Calculated properties

At the r²SCAN level, a (11-20)-oriented surface of HfTaNb2N4 (P3m1) (7.5-Å-thick slab) (remark: doubtful: it includes the strain energy of another functional's geometry) shows a surface energy γ of 2.7 J m⁻². According to PBEsol, a (010)-oriented surface of ordered GaP0.8As0.2 (Cm) (5.8-Å-thick slab) has a surface energy γ of 0.9 J m⁻².